First-principles data

magnesium zinc phosphide (Mg₂ZnP₂) [P3m1], self-localized electron by r2SCAN meta-GGA (remark: no self-trapped carrier was found) → self-trapping energy EST 0.00 eV